Computed values

We ran r²SCAN on CuTa2O6 (space group P-1) (remark: not the ground state) and found that its largest local magnetic moment (spin contribution) is 0.704 μ_B.

We ran MS1 on CsVS2 (space group C2/c) and found that its largest local magnetic moment (spin contribution) is 0.000 μ_B.

We ran HSE on an isolated sheet of MnBr2 (space group P63mc) (1 layer) and found that its largest local magnetic moment (spin contribution) is 4.553 μ_B.

When Ca2CoMoO6 (space group I4/m) is calculated with HSE, the largest local magnetic moment (spin contribution) is 2.692 μ_B.